We ran r2SCAN+rVV10 on GaN in the flat-layer P6_3/mmc-type hexagonal structure (planarity imposed), 4.17% of cation sites occupied by Er (fully relaxed, single Ga46Er2N48 SQS) (remark: not checked against measurements) and found that its relative energy with respect to the wurtzite phase is 455.2 meV per formula unit.
We ran LDA on rock salt AlN with Sc on 25% of the cation sites (stress-free, one quasi-random Al36Sc12N48 cell) (remark: the same calculation in r2SCAN+rVV10 missed its lab check) and found that its relative energy with respect to the wurtzite phase is 63.4 meV per formula unit.
When zinc-blende-type Al0.75Sc0.25N alloyed with Hf, with cation-site fractions of 12.5% Hf and 4.17% compensating vacancies (fully relaxed, single Al28Sc12Hf6N48 SQS) is calculated with PBEsol (remark: not checked against measurements), the relative energy with respect to the wurtzite phase is 151.2 meV per formula unit.
We ran LDA on zinc blende GaN with Yb on 8.33% of the cation sites (stress-free, one quasi-random Ga44Yb4N48 cell) (remark: not checked against measurements) and found that its relative energy with respect to the wurtzite phase is 20.7 meV per formula unit.
When layered hexagonal phase of GaN containing magnesium at 4.17% and hafnium at 4.17% of the cation sites, constrained to stay flat (fully relaxed, single Ga44Mg2Hf2N48 SQS) is calculated with LDA (remark: not checked against measurements), the relative energy with respect to the wurtzite phase is 411.2 meV per formula unit.
When zinc blende AlN doped with 16.7% Gd on the cation sites (fully relaxed, single Al40Gd8N48 SQS) is calculated with HSE06 on r2SCAN+rVV10 geometries (remark: not checked against measurements), the relative energy with respect to the wurtzite phase is 79.1 meV per formula unit.
When Ga0.75Sc0.25N in the NaCl (B1) structure containing 16.7% gadolinium on the metal sites (fully relaxed, single Ga28Sc12Gd8N48 SQS) is calculated with LDA (remark: the same calculation in r2SCAN+rVV10 missed its lab check), the relative energy with respect to the wurtzite phase is 272.1 meV per formula unit.
We ran r2SCAN+rVV10 on layered hexagonal (held flat) ZnO with Cd on 50% of the cation sites (stress-free, one quasi-random Zn24Cd24O48 cell) (remark: not checked against measurements) and found that its relative energy with respect to the wurtzite phase is 55.5 meV per formula unit.
When GaN in the NaCl (B1) structure containing 4.17% boron on the metal sites (fully relaxed, single Ga46B2N48 SQS) is calculated with HSE06 on r2SCAN+rVV10 geometries (remark: the same calculation in r2SCAN+rVV10 missed its lab check), the relative energy with respect to the wurtzite phase is 937.9 meV per formula unit.
We ran r2SCAN+rVV10 on Al0.75Sc0.25N in the flat-layer P6_3/mmc-type hexagonal structure (planarity imposed), 12.5% of cation sites occupied by Lu (fully relaxed, single Al30Sc12Lu6N48 SQS) (remark: not checked against measurements) and found that its relative energy with respect to the wurtzite phase is 95.4 meV per formula unit.
We ran LDA on layered hexagonal phase of AlN containing zinc at 16.7% and tantalum at 8.33% of the cation sites, constrained to stay flat (fully relaxed, single Al36Zn8Ta4N48 SQS) (remark: not checked against measurements) and found that its relative energy with respect to the wurtzite phase is 169.6 meV per formula unit.
We ran r2SCAN on zinc blende AlN doped with 45.8% Sc on the cation sites (fully relaxed, single Al26Sc22N48 SQS) (remark: not checked against measurements) and found that its relative energy with respect to the wurtzite phase is 125.9 meV per formula unit.
We ran LDA on GaN in the flat-layer P6_3/mmc-type hexagonal structure (planarity imposed), 20.8% of cation sites occupied by B (fully relaxed, single Ga38B10N48 SQS) (remark: not checked against measurements) and found that its relative energy with respect to the wurtzite phase is 429.8 meV per formula unit.
When Mg/Ti co-doped zinc-blende AlN (16.7% Mg and 16.7% Ti, as fractions of cation sites) (fully relaxed, single Al32Mg8Ti8N48 SQS) is calculated with r2SCAN+rVV10 (remark: not checked against measurements), the relative energy with respect to the wurtzite phase is 48.0 meV per formula unit.
When Si-doped rocksalt GaN with Si on 6.25% of cation sites and charge-compensating cation vacancies on 2.08% (fully relaxed, single Ga44Si3N48 SQS) is calculated with PBEsol (remark: the same calculation in r2SCAN+rVV10 missed its lab check), the relative energy with respect to the wurtzite phase is 791.7 meV per formula unit.
We ran r2SCAN on zinc blende AlN with Ca on 8.33% of the cation sites and Si on 8.33% of the cation sites (stress-free, one quasi-random Al40Ca4Si4N48 cell) (remark: not checked against measurements) and found that its relative energy with respect to the wurtzite phase is 28.7 meV per formula unit.
When layered hexagonal (held flat) GaN with compensating vacancies on 4.17% of the cation sites and compensating vacancies on 4.17% of the N sites (no external stress, supercell composition Ga46N46) is calculated with r2SCAN (remark: not checked against measurements), the relative energy with respect to the wurtzite phase is 376.1 meV per formula unit.
We ran r2SCAN on rock salt Al0.67Sc0.33N with Hf on 12.5% of the cation sites and compensating vacancies on 4.17% of the cation sites (stress-free, one quasi-random Al24Sc16Hf6N48 cell) (remark: the same calculation in r2SCAN+rVV10 missed its lab check) and found that its relative energy with respect to the wurtzite phase is 61.6 meV per formula unit.
When layered hexagonal (held flat) GaN with In on 41.7% of the cation sites (stress-free, one quasi-random Ga28In20N48 cell) is calculated with r2SCAN (remark: not checked against measurements), the relative energy with respect to the wurtzite phase is 404.1 meV per formula unit.
When layered hexagonal phase of AlN containing magnesium at 8.33% and tantalum at 4.17% of the cation sites, constrained to stay flat (fully relaxed, single Al42Mg4Ta2N48 SQS) is calculated with PBEsol (remark: not checked against measurements), the relative energy with respect to the wurtzite phase is 133.1 meV per formula unit.
We ran HSE06 on r2SCAN+rVV10 geometries on rock salt-type GaN:Mg,Nb (4.17% Mg, 2.08% Nb, relative to all cations) (fully relaxed, single Ga45Mg2NbN48 SQS) (remark: the same calculation in r2SCAN+rVV10 missed its lab check) and found that its relative energy with respect to the wurtzite phase is 856.3 meV per formula unit.
We ran PBEsol on AlN in the flat-layer P6_3/mmc-type hexagonal structure (planarity imposed), 4.17% of cation sites occupied by B (fully relaxed, single Al46B2N48 SQS) (remark: not checked against measurements) and found that its relative energy with respect to the wurtzite phase is 224.5 meV per formula unit.
When GaN in the NaCl (B1) structure containing 50% scandium on the metal sites (fully relaxed, single Ga24Sc24N48 SQS) is calculated with HSE06 on r2SCAN+rVV10 geometries (remark: the same calculation in r2SCAN+rVV10 missed its lab check), the relative energy with respect to the wurtzite phase is 156.5 meV per formula unit.
We ran PBEsol on zinc blende Al0.75Sc0.25N doped with 12.5% In on the cation sites (fully relaxed, single Al30Sc12In6N48 SQS) (remark: not checked against measurements) and found that its relative energy with respect to the wurtzite phase is 77.0 meV per formula unit.